Calculated properties

When 4Hc-TaSe2 (P63mc) is calculated with rev-vdW-DF2 (remark: doubtful), the near-Fermi-level density of states (DOS, window half-width ≈ 0.4 eV) is 0.655 states/eV per atom.
When Nb2CN (Imm2) is calculated with r²SCAN, the near-Fermi-level density of states (DOS, window half-width ≈ 0.4 eV) is 0.477 states/eV per atom.
When As incorporated on the S sublattice (next to 3 Mo) in MoVS4 (P-6m2) (x_As = 25%) is calculated with GGA-PBE, the near-Fermi-level density of states (DOS, window half-width ≈ 0.4 eV) is 0.710 states/eV per atom.
When TiMoS4 (P-6m2) is calculated with PBE+D3(BJ), the near-Fermi-level density of states (DOS, window half-width ≈ 0.4 eV) is 0.213 states/eV per atom.
When C incorporated on the N sublattice (next to 3 Mo and 3 Nb) in TiNb2MoN4 (P-3m1) (x_C = 25%) is calculated with GGA-PBEsol, the near-Fermi-level density of states (DOS, window half-width ≈ 0.4 eV) is 0.459 states/eV per atom.
We ran AM05 on Zr2CN (P4/mmm) and found that its near-Fermi-level density of states (DOS, window half-width ≈ 0.4 eV) is 0.240 states/eV per atom.
We ran rev-vdW-DF2 on Mo incorporated on the W sublattice in NbWS2Se2 (P3m1) (site fraction 1/4) and found that its near-Fermi-level density of states (DOS, window half-width ≈ 0.4 eV) is 0.388 states/eV per atom.
When Hf2Zr3TiC2N4 (Amm2) is calculated with revTPSS (remark: doubtful: the k-mesh, or the interpolation on it, may be too coarse), the near-Fermi-level density of states (DOS, window half-width ≈ 0.4 eV) is 0.286 states/eV per atom.